Compound; Space group; Case; Theory; Remark; Result
Rb2ZnF6; No. 225; -; r2SCAN; doubtful: a missing or small moment may come from starting with too little spin, or none; calculated band gap 0.0 eV
TiGeO4; No. 119; biaxial ε_∥ = -1.2%, (001) plane; rev-vdW-DF2; doubtful; hole mass (harmonic mean over directions) 2.121 m_e
Na2SiTeO6; R3; -; SevenNet-0 (machine-learned potential); -; bulk modulus 87 GPa
WZn7; No. 225; -; HSE06; doubtful: it includes the strain energy of another functional's geometry; energy of formation 0.1 eV per atom
La2AuZn3; Pmm2; -; r2SCAN; -; "lattice constant a 3.783 Å; lattice constant b 4.577 Å; lattice constant c 8.008 Å; density 8.036 g/cm³; mean distance to the nearest neighbour 2.827 Å; mean distance from Zn to its 3 nearest neighbours 2.641 Å"
In2GaAlP3As; No. 8; same cell size and shape as In2GaAlP3Sb; r2SCAN; -; lowest optical phonon at the zone centre (negative if imaginary) 71.80 cm⁻¹
VSnS2Se2; No. 164; biaxial ε_∥ = -2%, (0001) plane; HSE06+D3(BJ); doubtful; calculated band gap 0.2 eV
InMoO4F; C2/m; at 3 GPa; DD-RSH-CAM; -; calculated band gap 7.4 eV